| formula | space group | system | method | result |
|---|---|---|---|---|
| magnesium indium telluride (MgIn2Te4) | I4/m | - | GGA-PBEsol | lowest zone-centre optic mode frequency (negative when imaginary) 39.84 1/cm |
| In2Al2As3Sb | Cm | - | SevenNet-l3i5 (machine-learned potential) | lowest zone-centre optic mode frequency (negative when imaginary) 47.31 1/cm |
| YAsV2O8 | I-4m2 | - | r2SCAN+D3(BJ)-ATM | lowest zone-centre optic mode frequency (negative when imaginary) -243.0 1/cm; ⟨ε∞⟩ 5.508; static refractive index n(0) averaged over directions 2.347; birefringence (ne − no) 0.300 |
| Z-phase NbCrN | - | - | MACE-MPA-0 (machine-learned potential) | lowest zone-centre optic mode frequency (negative when imaginary) 116.6 1/cm |
| ZrTiRu | I4mm | - | GGA-PBEsol | lowest zone-centre optic mode frequency (negative when imaginary) 167.1 1/cm; basal-plane ρe-ph at 300 K 22.46 uOhm cm; ρc (phonon-limited, 300 K) 57.32 uOhm cm; λ 0.579; electronic MFP λe (T = 300 K) 3.879 nm |
| AlAsSiSe | P3m1 | -1% uniaxial strain along [11-20] | r2SCAN+D3(BJ) | lowest zone-centre optic mode frequency (negative when imaginary) 69.20 1/cm |
| NaReCl6 | R-3 | - | PET-OMat-S (machine-learned potential) | lowest zone-centre optic mode frequency (negative when imaginary) 34.15 1/cm |
| zirconium dialuminide (ZrAl2) | P6/mmm | -4.5% uniaxial strain along [1-100] | vdW-DF3-opt2 | lowest zone-centre optic mode frequency (negative when imaginary) 134.4 1/cm |
| BeCd3S2Se2 | R3m | on the lattice of BeZn3S2Se2 | GGA-PBEsol | lowest zone-centre optic mode frequency (negative when imaginary) -42.01 1/cm; ⟨ε∞⟩ 6.788; static refractive index n(0) averaged over directions 2.606 |
| Cu3TaS3Te | R3m | +2.25% shear strain between [0001] and [1-100] | r²SCAN | lowest zone-centre optic mode frequency (negative when imaginary) 79.04 1/cm |
| SiS2 | P6322 | - | HSE | lowest zone-centre optic mode frequency (negative when imaginary) -171.8 1/cm |
| Sc2BN3 | C2/m | - | GGA-PBEsol | lowest zone-centre optic mode frequency (negative when imaginary) -298.1 1/cm |
| Sr2NiCuSb2 | P-6m2 | +2.4% biaxial strain in the (0001) plane | GGA-PBEsol | lowest zone-centre optic mode frequency (negative when imaginary) 62.30 1/cm |
| HgScAu2Si2 | P-6m2 | - | GGA-PBEsol | lowest zone-centre optic mode frequency (negative when imaginary) 71.44 1/cm |
| lanthanum(II) bromide (LaBr2) | R3m | +1.2% biaxial strain in the (0001) plane | rVV10 | lowest zone-centre optic mode frequency (negative when imaginary) 89.63 1/cm |
| TaRu2 | Cmmm | - | GGA-PBEsol | lowest zone-centre optic mode frequency (negative when imaginary) 98.09 1/cm |
| CaH2CdO2Cl2 | P3m1 | - | BEEF-vdW | lowest zone-centre optic mode frequency (negative when imaginary) 32.70 1/cm |
| Pt6AlGe | I-42m | - | GGA-PBEsol | lowest zone-centre optic mode frequency (negative when imaginary) 32.45 1/cm |
| GeSi5C6 | Pmm2 | - | GGA-PBEsol | lowest zone-centre optic mode frequency (negative when imaginary) 169.1 1/cm; κl,avg (300 K) 182.9 W m⁻¹ K⁻¹; mean κ_lat of the monoisotopic crystal at T = 300 K 225.8 W m⁻¹ K⁻¹ |
| Cd2Hg2SeTe3 | P3m1 | - | GGA-PBEsol | lowest zone-centre optic mode frequency (negative when imaginary) 19.92 1/cm |
| NaSrLaBr6 | P3 | - | GGA-PBEsol | lowest zone-centre optic mode frequency (negative when imaginary) 49.77 1/cm; ⟨ε∞⟩ 4.134; static refractive index n(0) averaged over directions 2.033; birefringence (ne − no) 0.051 |
| SrB2SiO6 | R-3 | on the lattice of CaB2SiO6 | GGA-PBEsol | lowest zone-centre optic mode frequency (negative when imaginary) 159.2 1/cm |
| HfZnBi | I4/mmm | on the lattice of TiZnBi | HSE | lowest zone-centre optic mode frequency (negative when imaginary) 68.34 1/cm |
| antiperovskite Co3PdN | - | - | PET-OMat-S (machine-learned potential) | lowest zone-centre optic mode frequency (negative when imaginary) 116.6 1/cm |
| antiperovskite Mn4N | Pm-3m | at 3 GPa | r²SCAN | lowest zone-centre optic mode frequency (negative when imaginary) 182.8 1/cm |
| WN2 | P-6m2 | +1.2% biaxial strain in the (10-10) plane | GGA-PBEsol | lowest zone-centre optic mode frequency (negative when imaginary) 543.0 1/cm; ⟨ε∞⟩ 13.99; static refractive index n(0) averaged over directions 3.740 |
| GaAlB2Sb4 | Amm2 | - | r²SCAN | lowest zone-centre optic mode frequency (negative when imaginary) 56.30 1/cm |
| PbAs2Te4 | R-3m | - | r2SCAN+rVV10 | lowest zone-centre optic mode frequency (negative when imaginary) 29.04 1/cm |
| NbB4 | P63/mmc | - | GGA-PBEsol | lowest zone-centre optic mode frequency (negative when imaginary) 128.3 1/cm; basal-plane ρe-ph at 300 K 31.04 uOhm cm; ρc (phonon-limited, 300 K) 7.860 uOhm cm; λ 0.437; electronic MFP λe (T = 300 K) 7.514 nm |
| V4InSnC2 | P-6m2 | - | GGA-PBEsol | lowest zone-centre optic mode frequency (negative when imaginary) 72.32 1/cm |
| Ti3Ir2PtAl3 | P-62m | - | SevenNet-l3i5 (machine-learned potential) | lowest zone-centre optic mode frequency (negative when imaginary) 68.23 1/cm |
| KSrRhH6 | F-43m | +3% biaxial strain in the (110) plane, other dimensions held | r²SCAN | lowest zone-centre optic mode frequency (negative when imaginary) 102.6 1/cm; ⟨ε∞⟩ 3.301; static refractive index n(0) averaged over directions 1.817 |